Calculated properties

Cu3Sn (P6_3/mmc), (0001) surface plane, film thickness 8.5 Å by GGA-PBE → DOS within ~0.2 eV of E_F 0.282 states/eV per atom
ZrOs2 (P63/mmc), neutral Os vacancy (6-fold site), 36-atom cell, Os-rich by GGA-PBE → defect formation energy 2.88 eV